Calculations on Mg on Zr's site next to Nb on Zr's site in monoclinic ZrO2 (P21/c) (charge -2, spin 1/2, about C1 symmetry) with DD-PBE0 on HSE06 geometries yield a net spin on all the Mg atoms of 0.00 electrons, a net spin on all the Nb atoms of 0.75 electrons, a net spin on all the O atoms of 0.19 electrons and a net spin on all the Zr atoms of 0.06 electrons.